First-principles data

Crystal; Space group; System; Theory; Remark; Result
ordered Sc₀.₅Al₀.₅N; -; slab cut parallel to the (001) plane, film thickness ~8 Å, {100}-oriented with respect to the parent cubic axes, Y in place of the outermost Sc; HSE12; -; EA 1.52 eV
rhombohedral Ir₃Co₄ intermetallic; R3̄m, rhombohedral; (112̄0) surface, 5.2 Å thin film; r2SCAN; -; calculated band gap E_g 0.00 eV
tetragonal La₂RhNiB₂N₂; P4̄m2, tetragonal; -; MACE-MPA-0 (machine-learned potential); -; "G_H 56.51 GPa; VRH-averaged elastic modulus E 147.2 GPa; elastic stiffness coefficient c11 188.7 GPa; elastic stiffness coefficient c12 100.7 GPa; elastic stiffness coefficient c13 86.12 GPa; elastic stiffness coefficient c33 193.6 GPa"
rhombohedral rhodium platinum antimonide (RhPt₃Sb₈); R3̄, rhombohedral; neutral vacant Sb site (next to 3 Pt and 1 Sb), 24-atom cell, μ_i = μ_i(pure element); OFR2; doubtful: it includes the strain energy of another functional's geometry; ΔE_f 2.83 eV
trigonal silver manganese selenide (AgMnSe₂); P3̄m1, trigonal; neutral vacant Se site, periodic cell with 36 atoms; r2SCAN+rVV10; -; "DOS within ~0.4 eV of E_F 0.363 states/eV per atom; spin polarization ratio near the Fermi energy 78.58 %; cell spin magnetic moment 36.19 Bohr magnetons; maximum spin magnetic moment on a single atom 4.238 Bohr magnetons"
beta-FeB₄O₇; -; substitutional Ge on the B site (site 2 of 2), substitution level 1/16; r2SCAN; -; "calculated max. energy gap near E_F 1.344 eV; calculated energy separation between the highest filled and lowest empty states 0.000 eV"
triclinic TiSn₃S₅Se₃; P1, triclinic; neutral vacant S site (site 2 of 5), periodic cell with 24 atoms; LDA; -; DOS within ~0.4 eV of E_F 0.167 states/eV per atom
trigonal Co₂Pt₃Ni intermetallic; P3̄m1, trigonal; (0001) surface, 12.9 Å thin film; PBEsol; -; calculated band gap E_g 0.00 eV
ScZr₂Co intermetallic; -; slab cut parallel to the (100) plane, slab thickness of about 9 Å, indexed in the ordered cell, Co atoms nearest the surface replaced with Ir; PBEsol; -; "mean nearest-neighbour (NN) spacing 2.498 Å; thickness d from the bottommost to the topmost atom 8.156 Å; distance from a substituted site to the nearest host atom in the film 2.577 Å"
orthorhombic PtCuAl₆ intermetallic; Pmmm, orthorhombic; substitutional Cd on the Al site (site 1 of 3), substitution level 1/24; LDA; doubtful: it includes the strain energy of another functional's geometry; substitutional energy 0.64 eV
tetragonal cesium aluminum telluride (CsAlTe₂); I4/mcm, tetragonal; substitutional Si on the Al site, substitution level 1/8; r2SCAN; -; "cell spin magnetic moment 0.999 Bohr magnetons; maximum spin magnetic moment on a single atom 0.154 Bohr magnetons"
tetragonal La₂ZnIn intermetallic; P4/mmm, tetragonal; neutral vacant In site, 32-atom cell, μ_i = μ_i(pure element); HSE06; doubtful: it includes the strain energy of another functional's geometry; ΔE_f 1.73 eV